Task: estimate the RPBE result for SiC [F$\bar{4}$3m, No. 216] (in tension along [211], other stresses relaxed) (remark: not checked against measurements).
Answer: critical engineering strain ε$_c$ at peak tensile stress 16.6 %

Task: estimate the RPBE result for HfSi2 [Cmcm] (C49 structure, axes c < a < b, in tension along [001], other stresses relaxed) (remark: not checked against measurements; in r2SCAN an instability sets in before the peak).
Answer: critical engineering strain ε$_c$ at peak tensile stress 22.5 %

Task: estimate the DFT-PBEsol result for ZrN [Fm$\bar{3}$m, No. 225] (in tension along [111], other stresses relaxed) (remark: not checked against measurements; in r2SCAN an instability sets in before the peak).
Answer: critical engineering strain ε$_c$ at peak tensile stress 42.5 %